Computed values

## rutile SnO2 (P4_2/mnm)
HSE06@PBE results
computed energy band gap: 2.82 eV
experiment: band gap 3.5 eV (rutile)

## In2Ga2P3As (R3m)
rSCAN results
computed energy band gap: 0.62 eV

## h-ScN
hybrid DFT (HSE06) results
computed energy band gap: 1.52 eV
experiment: ScN (Fm-3m): band gap 0.9 eV

## WRuN (P4/nmm), +2.4% uniaxial deformation along [100], cell otherwise fixed
DFT (PBEsol) results
computed energy band gap: 0.00 eV

## La3NbO7 (Cmcm), under uniaxial strain of -4.5% in the [100] direction
PBE0@PBE results
computed energy band gap: 5.50 eV
experiment: unstrained La3NbO7 (phase not stated): band gap 3.9 eV (powder)

## Ru4GeSi3 (R3), under uniaxial strain of +1.2% in the [0001] direction
HSE06@PBE results
remark: doubtful: the step to a band edge, which was taken from another method's bands, may not hold here
computed energy band gap: 0.29 eV

## WRu2 (P-3m1), on the lattice of WMo2
RPBE results
computed energy band gap: 0.00 eV

## PbZrO3 (P4mm), +1.5% biaxial strain in the (100) plane, other dimensions held
DFT (PBE) results
computed energy band gap: 2.20 eV